First-principles data

monoclinic KCe(SO4)2·H2O (space group P21/c) by r2SCAN+U -> pressure coefficient of the band gap dE_g/dP -3.6 meV/GPa, calculated volume deformation potential of the band gap aV 0.11 eV, calculated dE_g^dir/d ln V 0.19 eV, d(log moment)/d(log volume) 0.02, hydrostatic bulk modulus 30.3 GPa
SmMn2O5 (space group Pbam) by r2SCAN+U -> per-atom electron population of the occupied Sm(5d) states 1.2, mean energy of the filled samarium 5d states measured from the valence band edge -3.44 eV, per-atom electron population of the occupied Mn(3d) states 4.8, mean energy of the filled manganese 3d states measured from the valence band edge -3.71 eV, per-atom electron population of the occupied O(2p) states 5.0, mean energy of the filled oxygen 2p states measured from the valence band edge -2.99 eV
rhombohedral La6O8Se (space group R-3) by r²SCAN -> modulus of rigidity 42.9 GPa, elastic modulus 103 GPa, Poisson's ratio ν 0.20, mass density 6.30 g/cm3, hydrostatic bulk modulus 52.2 GPa, AU 0.75
double perovskite MnNiO6Tb2 by r2SCAN+U (remark: 4f levels left out; 4f moments left out) -> pressure coefficient of the band gap dE_g/dP 8.1 meV/GPa, calculated volume deformation potential of the band gap aV -1.59 eV, d(log moment)/d(log volume) 0.23, hydrostatic bulk modulus 196 GPa
Hf3Pt4Zn2 (space group C2/m) by r²SCAN -> heat of formation -0.93 eV per atom
monoclinic BrI5In5 (space group C2/m) by r2SCAN+rVV10 -> average QTAIM charge of In 0.69 e, average QTAIM charge of I -0.55 e, average QTAIM charge of Br -0.69 e
VMoCr2 (space group F-43m) by r²SCAN -> volume-normalized absorption cross section of a small nanosphere in water (400–700 nm) 7.5 μm²/μm³, volume-normalized absorption cross section of a small nanosphere in water (700–1350 nm) 4.3 μm²/μm³
Cs3MnF7 (space group P4/mbm) by r2SCAN+U -> average QTAIM charge of Cs 0.93 e, average QTAIM charge of Mn 2.26 e, average QTAIM charge of F -0.72 e
tetragonal Ag6BaGe2 (space group P4/mmm) by r²SCAN -> mean interband ε″ (800–2500 nm) 31
LiY2Ir (space group Fm-3m) by r²SCAN -> unscreened plasma energy of the conduction electrons 4.37 eV, lowest plasmon energy 11.27 eV, fraction of incident sunlight absorbed by an opaque specimen 51 %, VLT (10 nm film) 45 %, mean interband ε″ (800–2500 nm) 19
tetragonal IrNbRhTa (space group I-4m2), 193Ir Mössbauer spectrum by r²SCAN -> Ir isomer shift relative to Ir metal 1.30 mm/s
tetragonal Al2Au2Ca (space group I4/mmm) by r²SCAN -> DOS at EF 0.46 per eV per atom
monoclinic F4O2TeTl2 (space group C2/m) by r2SCAN+rVV10 -> nearest-neighbour Te–O distance 1.82 Å, nearest-neighbour Te–F distance 1.94 Å, nearest-neighbour Tl–O distance 2.93 Å
monoclinic C5H5NO3SZn (space group P21/c) by HSE06 -> calculated band-gap energy 4.06 eV
tetragonal AlGa3Ni4 (space group P4/mmm) by r²SCAN -> spectral reflectance R(λ) at 450 nm 43 %, spectral reflectance R(λ) at 550 nm 44 %, spectral reflectance R(λ) at 633 nm 35 %, spectral reflectance R(λ) at 650 nm 35 %
monoclinic As6FeNi (space group C2/m), 57Fe Mössbauer spectrum by r²SCAN -> isomer shift at Fe nuclei relative to bcc Fe 0.15 mm/s, iron quadrupole splitting Δ -0.27 mm/s, electric field gradient (EFG) Vzz at iron nuclei -1.63 ×10²¹ V/m², ηQ(Fe) 0.28
monoclinic Ca2MnO6W (space group P21/c) by r2SCAN+U -> effective mass of electrons 3.30 m_e
Ba2Au4Zn3In (space group P-4m2) by r²SCAN -> L* value 84, CIELAB a* 1, CIE 1976 b* coordinate -1, CIELAB chroma C* 2
monoclinic InNa3O8P2 (space group P21/c) by r²SCAN -> average QTAIM charge of Na 0.89 e, average QTAIM charge of In 2.10 e, average QTAIM charge of P 3.86 e, average QTAIM charge of O -1.56 e
SrAg2F11 (space group I4/mcm) by r2SCAN shifted to the HSE06 gap -> ordinary index no at 589 nm (E ⊥ c) 2.24, refractive index at 589 nm for light polarized along c 2.01
monoclinic CuLa3Sn3 (space group C2/m) by r²SCAN -> electric field gradient (EFG) Vzz at copper nuclei 0.86 ×10²¹ V/m², ηQ(Cu) 0.20, absolute value of the nuclear quadrupole coupling constant of copper 4.59 MHz, highest nuclear quadrupole resonance frequency of copper 2.31 MHz
monoclinic La3O3Sn (space group C2/m) by r²SCAN -> net magnetization 0.05 μ_B/atom
monoclinic FO4V2 (space group Cc) by r2SCAN+U -> per-atom electron population of the occupied V(3d) states 2.9, mean energy of the filled vanadium 3d states measured from the valence band edge -4.14 eV, per-atom electron population of the occupied O(2p) states 4.7, mean energy of the filled oxygen 2p states measured from the valence band edge -3.57 eV, per-atom electron population of the occupied F(2p) states 5.5, mean energy of the filled fluorine 2p states measured from the valence band edge -5.76 eV
PdPt4Au2 (space group Cmmm) by r²SCAN -> ρλ product along the least favorable axis 16.3 ×10⁻¹⁶ Ω m²
tetragonal Ag2AsGaSe4 (space group I-4) by r2SCAN+rVV10 -> electron DOS effective mass 0.94 m_e, conduction band effective density of states Nc at 300 K 2.3e+19 per cm³, spacing of the two lowest CBs 0.43 eV, hole effective mass mp* 0.76 m_e, mh* (DOS) 1.9 m_e, effective density of states at the valence band edge at 300 K 6.7e+19 per cm³
monoclinic As2Pd8Pt (space group C2/m) by r²SCAN -> mean atomic volume 15.3 Å³/atom
Hf6In2S (space group Fm-3m) by r²SCAN -> average QTAIM atomic volume of Hf 19.4 Å^3, average QTAIM atomic volume of In 28.2 Å^3, average QTAIM atomic volume of S 20.5 Å^3
orthorhombic BCsO4Si (space group Pna21) by HSE06 -> calculated minimum direct energy gap 7.18 eV, calculated electronic band gap Eg with SOC included 7.17 eV
Zr2FeRu (space group P4/mmm), 99Ru Mössbauer spectrum by r²SCAN -> Ru isomer shift relative to Ru metal -0.01 mm/s, Mössbauer quadrupole coupling of ruthenium 0.03 mm/s
La6GaAl2 (space group Immm) by r²SCAN -> L* value 83, CIELAB a* -1, CIE 1976 b* coordinate 3, CIELAB chroma C* 3
orthorhombic AuMgSrZn2 (space group Imm2) by r²SCAN -> Im ε_inter at ħω = 3 eV 6.2, Im ε_inter at ħω = 5 eV 3.8
monoclinic Ag2F8SiSr (space group P2/m) by r²SCAN -> per-atom electron population of the occupied Ag(4d) states 9.9, mean energy of the filled silver 4d states measured from the valence band edge -1.06 eV, per-atom electron population of the occupied Si(3p) states 0.6, mean energy of the filled silicon 3p states measured from the valence band edge -6.97 eV, per-atom electron population of the occupied F(2p) states 5.7, mean energy of the filled fluorine 2p states measured from the valence band edge -4.37 eV